DFT results

When Be8P2Se5 (P42/nmc) is calculated with r²SCAN+rVV10, the computed Kane energy E_P of the lowest direct interband transition is 0.00 eV.
When NaAg3O2 (Ibam, No. 72) is calculated with DFT (r2SCAN), the computed Kane energy E_P of the lowest direct interband transition is 0.00 eV.
When CdSiP2 (I-42d) is calculated with r²SCAN+rVV10, the computed Kane energy E_P of the lowest direct interband transition is 0.00 eV.
We ran r²SCAN+rVV10 on Sn3O4 (P2_1/c, No. 14) and found that its computed Kane energy E_P of the lowest direct interband transition is 0.00 eV.
We ran DFT (r2SCAN) on RbCuTiTe3 (Pnna, No. 52) (gap: HSE06, wavelength: 589, thickness: 50) and found that its computed Kane energy E_P of the lowest direct interband transition is 0.30 eV.
We ran r²SCAN+rVV10 on Fr2SnBi2 (Ibam, No. 72) and found that its computed Kane energy E_P of the lowest direct interband transition is 1.92 eV and its computed absorption onset relative to the band gap is 0.40 eV.
We ran DFT (r2SCAN) on AgI3 (P-6m2, No. 187) (gap: HSE06, wavelength: 589, thickness: 500) and found that its computed Kane energy E_P of the lowest direct interband transition is 0.00 eV.
We ran DFT (r2SCAN) on BaSbO2Cl (Cmcm, No. 63) and found that its computed Kane energy E_P of the lowest direct interband transition is 0.01 eV.
We ran r²SCAN+D4 on WOBr4 (I4, No. 79) and found that its computed Kane energy E_P of the lowest direct interband transition is 1.56 eV and its computed absorption onset relative to the band gap is 0.02 eV.
When Be3As2 (Pn-3m, No. 224) is calculated with r²SCAN+rVV10, the computed Kane energy E_P of the lowest direct interband transition is 0.70 eV.
When RbSn2F5 (Fmm2, No. 42) is calculated with r²SCAN+rVV10, the computed Kane energy E_P of the lowest direct interband transition is 3.65 eV.
We ran DFT (r2SCAN) on Ba2UO2Br2F4 (I4/mmm, No. 139) (gap: HSE06, wavelength: 318, thickness: 500) and found that its computed Kane energy E_P of the lowest direct interband transition is 0.00 eV.
When K2AgPS4 (I-4) (gap: HSE06, wavelength: 1064, thickness: 500) is calculated with DFT (r2SCAN), the computed Kane energy E_P of the lowest direct interband transition is 0.18 eV.
We ran r²SCAN+rVV10 on LiAgMgI4 (I-4, No. 82) and found that its computed Kane energy E_P of the lowest direct interband transition is 4.88 eV.
When Ba2MgMoN4 (P2_1, No. 4) is calculated with DFT (r2SCAN), the computed Kane energy E_P of the lowest direct interband transition is 0.28 eV.
When KCuZrS3 (Cmcm, No. 63) is calculated with r²SCAN+rVV10, the computed Kane energy E_P of the lowest direct interband transition is 0.15 eV.
We ran DFT (r2SCAN) on BaSbO3 (R-3) and found that its computed Kane energy E_P of the lowest direct interband transition is 3.34 eV.
When NbOCl2 (C2, No. 5) (gap: HSE06, wavelength: 420, thickness: 500) is calculated with r²SCAN+rVV10, the computed Kane energy E_P of the lowest direct interband transition is 0.00 eV.
When SnC2O4 (C2/c, No. 15) is calculated with r²SCAN+rVV10, the computed Kane energy E_P of the lowest direct interband transition is 0.14 eV.
We ran r²SCAN+rVV10 on Cs2RbAg3As2 (R-3m, No. 166) and found that its computed Kane energy E_P of the lowest direct interband transition is 0.72 eV and its computed absorption onset relative to the band gap is 0.26 eV.
When KSnAs (P6_3mc, No. 186) is calculated with r²SCAN+rVV10, the computed Kane energy E_P of the lowest direct interband transition is 2.28 eV and the computed absorption onset relative to the band gap is 0.44 eV.
We ran DFT (r2SCAN) on Hg2Nb2O6Se (C2) (gap: HSE06, wavelength: 589, thickness: 500) and found that its computed Kane energy E_P of the lowest direct interband transition is 1.82 eV.
When SrHgS2 (R-3m) is calculated with DFT (r2SCAN), the computed Kane energy E_P of the lowest direct interband transition is 1.43 eV.
We ran r²SCAN+rVV10 on SiSe2 (I-42d, No. 122) (gap: HSE06, wavelength: 589, thickness: 500) and found that its computed Kane energy E_P of the lowest direct interband transition is 0.00 eV.
We ran r²SCAN+rVV10 on KSr3SiCl3 (Pm-3m, No. 221) and found that its computed Kane energy E_P of the lowest direct interband transition is 1.14 eV and its computed absorption onset relative to the band gap is 0.02 eV.
When K2Al2Sb2O7 (P-3m1, No. 164) is calculated with DFT (r2SCAN), the computed Kane energy E_P of the lowest direct interband transition is 1.51 eV.
When InGaS2 (P6_3mc, No. 186) is calculated with DFT (r2SCAN), the computed Kane energy E_P of the lowest direct interband transition is 2.04 eV and the computed absorption onset relative to the band gap is 0.23 eV.
We ran DFT (r2SCAN) on NaLi2As (P6_3/mmc, No. 194) and found that its computed Kane energy E_P of the lowest direct interband transition is 6.48 eV and its computed absorption onset relative to the band gap is 0.05 eV.
We ran DFT (r2SCAN) on rhombohedral GeSe (R3m) and found that its computed Kane energy E_P of the lowest direct interband transition is 1.20 eV.
When ZnTe2O5 (Pbcn, No. 60) is calculated with DFT (r2SCAN), the computed Kane energy E_P of the lowest direct interband transition is 0.00 eV.
We ran r²SCAN+rVV10 on SrCuSeF (P4/nmm) and found that its computed Kane energy E_P of the lowest direct interband transition is 2.10 eV.
When Ca2HgAs2 (Cmc2_1, No. 36) is calculated with r²SCAN+rVV10, the computed Kane energy E_P of the lowest direct interband transition is 1.26 eV.